DFT results

When Mn substituting for Fe (next to 4 Co and 4 Fe) in Fe2CoGe (space group F-43m) (1 in 16) is calculated with r²SCAN, the substitutional energy is 0.01 eV.

When HfK2PbSe4 (space group P2/m) is calculated with r²SCAN, the unit cell dimension a is 7.462 angstrom, the unit-cell parameter b is 4.114 angstrom and the c is 7.868 angstrom.

We ran r²SCAN on the (100) surface of Ga5Ti2 (space group P4/mbm) (18.1 Å thin film) and found that its vacuum work function is 3.92 eV.

We ran vdW-DF-cx on AsAuC2Ti4 (space group P-6m2) and found that its near-Fermi-level density of states (DOS, window half-width ≈ 0.4 eV) is 0.656 states/eV per atom.

When a neutral rubidium interstitial in CsF6HgRb (space group P3m1) (27-site supercell, all Δμ = 0 relative to the elemental phases) is calculated with PET-MAD-S 1.6 (machine-learned potential), the E_form is -3.60 eV.

We ran DD-RSH-CAM on Ga3P2As (space group Cc) and found that its calculated largest E_g near the Fermi energy is 2.175 eV and its calculated E_LUMO − E_HOMO is 2.175 eV.

When a silver-on-platinum substitution in Ge2Hf6Pt (space group P31m) (1/6 substitution) is calculated with mBEEF, the near-Fermi-level density of states (DOS, window half-width ≈ 0.4 eV) is 0.861 states/eV per atom.

We ran BEEF-vdW on a neutral platinum-site vacancy (next to 1 S and 5 Se) in Pt2SSe5Ta (space group Cm) (simulation box of 36 atoms) and found that its near-Fermi-level density of states (DOS, window half-width ≈ 0.4 eV) is 0.300 states/eV per atom.